When the reaction Rh(acac)3* + H* → Rh(acac)2* + Hacac* on Rh(211) (Hacac: acetylacetone (enol), acac: acetylacetonate) is calculated with optB88-vdW//rev-vdW-DF2 (remark: this method puts whole depositions too far uphill), the reaction energy E_rxn, non-interacting separate adsorbates is -1.78 eV.